First-principles data

We ran r2SCAN+rVV10 on BaNi2Si2 (Cmcm) and found that its net magnetic moment is 0.0 μB/atom. We ran r2SCAN+rVV10 on monoclinic InGaO₃ (C2/m, no. 12) and found that its net magnetic moment is 0.0 μB/atom. We ran r²SCAN on YAgS₂ (P1, no. 1) and found that its net magnetic moment is 0.0 μB/atom. We ran r2SCAN+rVV10 on HgSnAs₂ (I4̄2d, no. 122) and found that its net magnetic moment is 0.0 μB/atom. When BaAlGe (P6̄m2, no. 187) is calculated with r²SCAN, the net magnetic moment is 0.0 μB/atom. We ran r²SCAN on La₂Pd₈B (Amm2, no. 38) and found that its net magnetic moment is 0.0 μB/atom. When Zr₅Pt₃ (P6₃/mcm, no. 193) is calculated with r²SCAN, the net magnetic moment is 0.0 μB/atom. We ran r2SCAN+rVV10 on TiTa₅S (P4/nmm, no. 129) and found that its net magnetic moment is 0.0 μB/atom. We ran r²SCAN on CsBr₂F (P4/mmm, no. 123) and found that its net magnetic moment is 0.0 μB/atom. We ran r²SCAN on TmTa₃S₆ (R32, no. 155) (remark: 4f moments left out) and found that its net magnetic moment is 0.0 μB/atom. We ran r2SCAN+rVV10 on Pt₂Ag₃Au₄ (C2/m, no. 12) and found that its net magnetic moment is 0.0 μB/atom. When Cs3As5O9 (P31m) is calculated with r²SCAN, the net magnetic moment is 0.0 μB/atom.